First-principles data

Q: What does LAK on r2SCAN geometries give for an O atom (bonded to 1 In and 2 Zn; 2.63 Å from the defect) at interstitial H (charge -1; as H on metal; nearest metals Ga at 1.7 Å, Zn at 1.8 Å, Zn at 2.1 Å, Zn at 3.3 Å and Ga at 3.7 Å) in low-density amorphous InGaZnO4 (5.53 g/cm³) (remark: such values missed their lab check; a learned potential made the glass; usually not the lowest form at this charge; includes a lasting rearrangement of the glass)?
A: The NQCC C_Q for ¹⁷O is 3.76 MHz.